Computed values

formula & space group & case & theory & remark & result \\
\hline
In8Te3Se3S2 & - & isolated sheet & DFT-HSE06 & - & formation energy -0.56 eV per atom \\
CrNiRh2 & P4/mmm & - & OFR2 & doubtful & volume 12.4 Å³ per atom \\
β-copper(I) iodide & P-3m1 & isolated sheet, 1 layer & DFT (LDA) & - & mean electron effective mass 0.30 electron masses \\
In4GaP4As (010) & Imm2 & 6.2 Å film & DFT-PBEsol & - & ionization potential 5.05 eV \\